DFT results

With PBEsol, we obtain for VPd4Au3 [Fmmm] a total magnetic moment per atom of 0.00 Bohr magnetons per atom.
With PBEsol, we obtain for Sr2HgAsSb [Cmc21] (+1% biaxial strain in the (001) plane, other dimensions held) a total energy per atom referenced to zero strain of 1.675 meV/atom and an average in-plane normal stress (+ tensile, − compressive) of 1.010 GPa.